Calculated properties

P in place of one Mo atom 1.2 Å below the Si-terminated hexagonal MoSi2(10-11) surface, P relaxes off the site
functional: rev-vdW-DF2
remark: a host atom moved far off its site
Δz of P from the topmost clean-surface atoms (positive outward): 0.53 Å
distance of P from the ideal lattice position: 1.83 Å
closest phosphorus–silicon contact distance: 2.27 Å
partial charge on P from Bader analysis: -0.96 e
max. host atom displacement: 1.43 Å